| compound | system | method | remark | ¹⁷O C_Q [MHz] |
|---|---|---|---|---|
| amorphous InGaZnO4 | O atom (bonded to 3 In; 3.42 Å from the defect) at an O vacancy (charge +2; the missing O was bonded to 2 In and 1 Ga; nearest metals Ga at 2.1 Å, In at 2.5 Å, In at 2.5 Å, Ga at 2.6 Å and Ga at 3.3 Å) | LAK on r2SCAN geometries | such values missed their lab check; a learned potential made the glass | 4.52 |